Computed values

PET-OMAD-S (machine-learned potential) predicts that BaAg₂GaGe in No. 129 has a lowest ω_opt(Γ) (< 0 if imaginary) of 41.19 cm⁻¹.
PBEsol gives Au2Sn3 in P63/mmc a lowest ω_opt(Γ) (< 0 if imaginary) of 26.21 cm⁻¹.
MACE-MPA-0 (machine-learned potential) predicts that NbNi₈ in No. 139 has a lowest ω_opt(Γ) (< 0 if imaginary) of 141.1 cm⁻¹.
PET-OMAD-S (machine-learned potential) predicts that SrCa₂MgAu₄ in No. 166 has a lowest ω_opt(Γ) (< 0 if imaginary) of 28.18 cm⁻¹.